Calculated properties

Compound & Space group & System & Functional & Remark & Result & experiment \\
\hline
HgGe$_2$Br$_6$ & P$\bar{3}$m1, No. 164 & - & DFT-LDA & - & electron band mass 0.49 mₑ & - \\
ordered W$_{0.5}$Mo$_{0.5}$S$_{1.75}$Se$_{0.25}$ & P3m1, No. 156 & under an applied pressure of 0.5 GPa & PET-OMat-S+D3(BJ) (machine-learned potential) & - & average volume per atom 17.7 A^3/atom & - \\
CsCl-type AlFe & - & - & PBE+D2 & - & net spin moment 0.34 μB per atom & - \\
SrGeTeSe$_6$ & P312, No. 149 & - & DFT-LDA & doubtful & density of electronic states g(E) within roughly 0.2 eV on either side of the Fermi level 0.453 states/eV per atom & - \\
InGa3P4 & P3m1 & - & PET-OMAD-S (machine-learned potential) & - & average volume per atom 21.4 A^3/atom & - \\
Ti3SeS2 & P-6m2 & - & DFT (PBEsol) & - & E$_{form}$ -1.51 eV/atom & - \\
CdZnS2 & P3m1 & - & DFT (PBEsol) & - & average volume per atom 21.9 A^3/atom & - \\
CdSnCs$_2$Br$_3$Cl$_3$ & Pmmm, No. 47 & - & DFT (PBEsol) & - & mass density 4.203 g/cc; average nearest-neighbor distance 2.918 Å; a-axis lattice constant 5.504 Å; length of lattice vector b 5.679 Å; unit-cell edge length c 10.65 Å; average of the 6 shortest interatomic distances from the Cd site 2.718 Å & - \\
CaNaI$_3$ & Pnma, No. 62 & - & PET-OMAD-S (machine-learned potential) & - & average volume per atom 38.0 A^3/atom & - \\
LiBGeO$_4$ & I$\bar{4}$, No. 82 & (001) in-plane biaxial strain of +2.4%, no out-of-plane cell relaxation & DFT (PBEsol) & - & computed smallest valence-to-conduction band gap at the same k-point 4.821 eV & - \\
zinc-blende AlP & - & - & DFT-LDA & - & computed energy gap 1.49 eV & band gap = 2.45 eV (300 K, indirect) \\
Li$_2$KBN$_2$ & I4/mmm, No. 139 & - & WC & - & m$_h$* (harmonic average over directions) 1.200 mₑ & - \\